DFT results

Task: estimate the r²SCAN result for MgNi4In (F-43m).
Answer: reflectance (450 nm) 52 %, reflectance (550 nm) 66 %, reflectance (633 nm) 69 % and reflectance (650 nm) 70 %

Task: estimate the r²SCAN result for CaIrSiN (P4/nmm).
Answer: unscreened plasma energy of free electrons 2.48 eV, least unscreened plasma energy over polarisations 1.17 eV, lowest plasmon 18.12 eV, sunlight absorbed by an opaque piece 59 %, daylight through a 10 nm film 48 % and width of hyperbolic range 0.09 eV

Task: estimate the r²SCAN result for Na4YPu3S8 (R-3m).
Answer: field gradient Vzz (Y) 1.58 ×10²¹ V/m² and field gradient's asymmetry (Y) 0.00

Task: estimate the HSE result for Cs4Re6(CN)4S9 (P-1).
Answer: computed least direct gap 2.27 eV, computed band gap with spin-orbit coupling 2.10 eV and computed least direct gap with spin-orbit coupling 2.17 eV

Task: estimate the r2SCAN shifted to the HSE06 gap result for SrZrSiO5 (C2/c).
Answer: refractive index at long wavelengths 1.80, electronic permittivity 3.23, refractive index at 589 nm 1.82, birefringence at long wavelengths 0.077, birefringence at 589 nm 0.083 and Abbe number 48

Task: estimate the r²SCAN result for Na3Bi(BO3)(PO4) (P21/m).
Answer: energy above hull 28 meV/atom, cohesive energy 4.89 eV/atom, density 4.15 g/cm³ and formation energy with spin-orbit coupling -2.161 eV/atom

Task: estimate the r2SCAN+rVV10 result for C17H15BrO4 (P-1).
Answer: distance to the next valence band 0.04 eV

Task: estimate the r²SCAN result for WFe3Pt12 (P4/mmm).
Answer: nearest neighbours (Fe–Pt) 2.68 Å, nearest neighbours (Pt–Pt) 2.75 Å and nearest neighbours (W–Pt) 2.75 Å